Relaxed structures from a DFT study of an adlayer of C2H4 on Ir(100)

They can include metastable forms and reference structures, such as a clean host or a free molecule. Learned potentials proposed many of the starting structures, and made any amorphous part.

A slab (C20H40Ir80), relaxed in rev-vdW-DF2 with the first 48 atoms held:
140
Lattice="10.9144 0 0 0 10.9144 0 0 0 25" pbc="T T F"
Ir 0 0 6
Ir 2.729 0 6
Ir 5.457 0 6
Ir 8.186 0 6
Ir 0 2.729 6
Ir 2.729 2.729 6
Ir 5.457 2.729 6
Ir 8.186 2.729 6
Ir 0 5.457 6
Ir 2.729 5.457 6
Ir 5.457 5.457 6
Ir 8.186 5.457 6
Ir 0 8.186 6
Ir 2.729 8.186 6
Ir 5.457 8.186 6
Ir 8.186 8.186 6
Ir 1.364 1.364 7.929
Ir 4.093 1.364 7.929
Ir 6.822 1.364 7.929
Ir 9.55 1.364 7.929
Ir 1.364 4.093 7.929
Ir 4.093 4.093 7.929
Ir 6.822 4.093 7.929
Ir 9.55 4.093 7.929
Ir 1.364 6.822 7.929
Ir 4.093 6.822 7.929
Ir 6.822 6.822 7.929
Ir 9.55 6.822 7.929
Ir 1.364 9.55 7.929
Ir 4.093 9.55 7.929
Ir 6.822 9.55 7.929
Ir 9.55 9.55 7.929
Ir 0 0 9.859
Ir 2.729 0 9.859
Ir 5.457 0 9.859
Ir 8.186 0 9.859
Ir 0 2.729 9.859
Ir 2.729 2.729 9.859
Ir 5.457 2.729 9.859
Ir 8.186 2.729 9.859
Ir 0 5.457 9.859
Ir 2.729 5.457 9.859
Ir 5.457 5.457 9.859
Ir 8.186 5.457 9.859
Ir 0 8.186 9.859
Ir 2.729 8.186 9.859
Ir 5.457 8.186 9.859
Ir 8.186 8.186 9.859
Ir 4.091 1.37 11.813
Ir 6.857 1.375 11.799
Ir 9.568 1.386 11.785
Ir 1.365 4.07 11.805
Ir 4.084 4.106 11.814
Ir 6.825 4.083 11.774
Ir 9.572 4.065 11.789
Ir 4.091 6.827 11.813
Ir 6.857 6.832 11.799
Ir 9.568 6.843 11.785
Ir 1.365 9.528 11.805
Ir 6.824 9.541 11.774
Ir 9.572 9.522 11.789
Ir 4.084 9.563 11.814
Ir 1.316 1.387 11.867
Ir 1.316 6.844 11.867
Ir 2.704 0.003 13.644
Ir 5.527 0.078 13.645
Ir 5.451 2.801 13.622
Ir 8.192 5.425 13.59
Ir 2.704 5.46 13.644
Ir 5.527 5.535 13.645
Ir 5.451 8.258 13.622
Ir 8.192 10.883 13.59
Ir 2.779 2.704 13.687
Ir 0.038 5.271 13.728
Ir 2.779 8.161 13.688
Ir 0.039 10.729 13.728
Ir 8.155 2.576 13.892
Ir 8.154 8.034 13.892
H 0.582 3.869 14.548
H 0.583 9.327 14.549
H 9.672 2.149 14.674
H 9.672 7.606 14.674
Ir 0.46 2.173 15.074
Ir 0.459 7.631 15.073
C 8.511 4.073 15.189
C 9.578 4.982 15.157
C 8.51 9.531 15.189
C 9.578 10.44 15.157
C 6.219 0.663 15.598
C 4.896 3.366 15.588
C 6.22 6.12 15.598
C 4.896 8.822 15.588
C 7.387 1.605 15.705
C 3.62 2.653 15.66
H 4.741 4.432 15.704
C 2.43 5.348 15.732
C 7.388 7.062 15.706
C 3.619 8.108 15.66
H 4.741 9.888 15.705
C 2.432 10.805 15.732
H 3.757 1.611 15.918
H 2.001 4.361 15.857
H 3.756 7.067 15.918
H 2.004 9.819 15.857
H 9.697 0.174 16.032
H 9.697 5.631 16.032
H 5.337 1.046 16.126
H 7.884 4.118 16.092
H 6.473 5.16 16.061
H 5.338 6.503 16.126
H 7.883 9.576 16.092
H 6.471 10.618 16.061
H 8.234 1.089 16.16
H 3.421 5.374 16.205
H 8.235 6.547 16.16
H 3.424 10.832 16.204
C 1.511 0.872 16.348
H 5.668 3.043 16.293
H 2.902 3.109 16.343
C 1.508 6.329 16.347
H 5.667 8.498 16.293
H 2.901 8.564 16.343
H 7.164 2.448 16.369
H 7.164 7.906 16.369
H 9.225 2.722 16.819
H 0.125 4.294 16.823
H 9.225 8.182 16.819
H 0.125 9.753 16.821
H 0.723 0.349 16.899
H 0.72 5.806 16.896
C 10.228 2.337 16.962
C 0.379 3.253 16.977
C 10.228 7.796 16.962
C 0.38 8.712 16.976
H 2.034 1.501 17.076
H 2.031 6.957 17.076
H 10.28 1.423 17.558
H 1.259 3.092 17.604
H 10.28 6.882 17.558
H 1.259 8.551 17.602

A slab (C20H40Ir80), relaxed in rev-vdW-DF2 with the first 48 atoms held:
140
Lattice="10.9144 0 0 0 10.9144 0 0 0 25" pbc="T T F"
Ir 0 0 6
Ir 2.729 0 6
Ir 5.457 0 6
Ir 8.186 0 6
Ir 0 2.729 6
Ir 2.729 2.729 6
Ir 5.457 2.729 6
Ir 8.186 2.729 6
Ir 0 5.457 6
Ir 2.729 5.457 6
Ir 5.457 5.457 6
Ir 8.186 5.457 6
Ir 0 8.186 6
Ir 2.729 8.186 6
Ir 5.457 8.186 6
Ir 8.186 8.186 6
Ir 1.364 1.364 7.929
Ir 4.093 1.364 7.929
Ir 6.822 1.364 7.929
Ir 9.55 1.364 7.929
Ir 1.364 4.093 7.929
Ir 4.093 4.093 7.929
Ir 6.822 4.093 7.929
Ir 9.55 4.093 7.929
Ir 1.364 6.822 7.929
Ir 4.093 6.822 7.929
Ir 6.822 6.822 7.929
Ir 9.55 6.822 7.929
Ir 1.364 9.55 7.929
Ir 4.093 9.55 7.929
Ir 6.822 9.55 7.929
Ir 9.55 9.55 7.929
Ir 0 0 9.859
Ir 2.729 0 9.859
Ir 5.457 0 9.859
Ir 8.186 0 9.859
Ir 0 2.729 9.859
Ir 2.729 2.729 9.859
Ir 5.457 2.729 9.859
Ir 8.186 2.729 9.859
Ir 0 5.457 9.859
Ir 2.729 5.457 9.859
Ir 5.457 5.457 9.859
Ir 8.186 5.457 9.859
Ir 0 8.186 9.859
Ir 2.729 8.186 9.859
Ir 5.457 8.186 9.859
Ir 8.186 8.186 9.859
Ir 1.378 1.376 11.725
Ir 4.1 1.37 11.785
Ir 6.838 1.391 11.83
Ir 1.389 4.099 11.793
Ir 4.107 4.096 11.826
Ir 6.816 4.092 11.792
Ir 9.579 4.079 11.804
Ir 1.374 6.848 11.831
Ir 4.087 6.801 11.804
Ir 6.806 6.8 11.769
Ir 9.579 6.818 11.802
Ir 1.329 9.536 11.799
Ir 4.063 9.543 11.774
Ir 6.812 9.555 11.787
Ir 9.539 1.345 11.852
Ir 9.538 9.574 11.907
H 0.727 0.973 13.461
Ir 2.66 0.002 13.647
Ir 8.173 5.46 13.57
Ir 5.439 8.144 13.582
Ir 5.386 10.849 13.602
Ir 8.029 0.02 13.722
Ir 0.069 2.699 13.674
Ir 5.503 2.677 13.673
Ir 0.069 5.447 13.655
Ir 2.725 5.475 13.693
Ir 10.855 8.142 13.721
Ir 2.744 8.221 13.736
Ir 8.24 2.759 13.76
Ir 2.913 2.853 13.937
Ir 8.194 8.273 13.89
Ir 10.59 10.84 14.339
H 1.301 10.134 14.394
H 5.962 4.026 14.664
H 4.026 5.774 14.803
Ir 5.726 5.71 14.941
C 7.661 6.551 15.146
C 2.325 1.25 15.169
C 1.355 2.297 15.197
C 6.606 7.599 15.151
C 9.204 3.699 15.584
H 9.216 4.783 15.621
C 5.702 10.396 15.638
C 7.052 0.046 15.69
C 5.045 2.307 15.708
C 0.656 5.343 15.719
C 2.114 5.383 15.741
C 10.132 7.892 15.719
H 4.735 1.291 15.834
C 3.882 3.165 15.84
H 9.85 6.857 15.834
C 2.064 8.374 15.812
C 3.456 8.519 15.777
C 8.94 8.711 15.826
H 6.994 1.088 15.948
C 8.04 2.988 15.882
H 10.157 3.27 15.851
H 4.161 4.204 15.923
H 5.668 9.347 15.859
H 3.823 9.52 15.932
H 9.152 9.756 15.943
H 1.497 9.268 15.979
H 2.86 1.019 16.104
H 7.175 3.592 16.089
H 0.31 4.409 16.148
H 8.169 6.428 16.111
H 4.101 7.708 16.079
H 6.496 8.068 16.133
H 1.205 2.803 16.166
H 2.499 4.492 16.201
H 2.563 6.234 16.241
H 1.604 7.475 16.177
C 10.108 0.764 16.299
H 0.209 6.138 16.305
H 4.974 10.857 16.317
H 10.359 1.806 16.422
H 5.884 2.52 16.369
H 0.011 8.128 16.428
H 7.69 10.421 16.391
H 8.142 2.084 16.468
C 0.199 10.725 16.503
H 9.098 0.522 16.611
H 3.188 2.877 16.649
H 8.219 8.396 16.597
H 1.21 0.143 16.727
C 6.085 5.091 17.041
C 5.106 6.1 17.032
H 10.841 9.782 16.968
H 5.769 4.079 17.286
H 7.106 5.329 17.35
H 4.073 5.832 17.25
H 5.38 7.107 17.355
